DFT results

compound & case & functional & remark & log10 of the net rate per site in s⁻¹, ignoring competing reactions (150 °C) & log10 of the net rate per site in s⁻¹, ignoring competing reactions (250 °C) & log10 of the net rate per site in s⁻¹, ignoring competing reactions (350 °C) \\
\hline
clean ruthenium (0001) surface & reaction HfCp(NMe2)3 → C11H22HfN3* + H* (by C-H scission; HfCp(NMe2)3 = (cyclopentadienyl)tris(dimethylamido)hafnium) at a full inhibitor layer of benzenethiol (bound by PhSH → C6H5S* + ½ H2; 1.9 per nm²), 10 Pa gas pressure, 1.57 nm² cell & transition-state theory on rev-vdW-DF2//r2SCAN+rVV10 & not checked against measurements; assumes that the H is carried off; the inhibitors move aside, over an unknown barrier; with estimated vibrations & -11.5 & -10.6 & -10.0 \\